Within r²SCAN+rVV10, the etch step (*O)3Si(CH3) + HF(g) + H2O(g) → (*O)2SiF(CH3) + *OH + H2O(g) (HF breaking the Si-O back bond, with H2O as the proton's relay) on SiO2 (amorphous, Si-CH3 coverage 4.1 nm⁻²) (Si center with bond distances of 1.62, 1.64 and 1.67 Å to O and 1.85 Å to C before reaction, 1.62 Å bond cleaved, 1.45 nm² simulation cell) (remark: not checked against measurements; a better way to the gas may need less; may include the release of crowding strain; one patch of a glass that a learned potential made; one site of one small amorphous model) is found to have a desorption energy of the gas-phase product of 0.58 eV.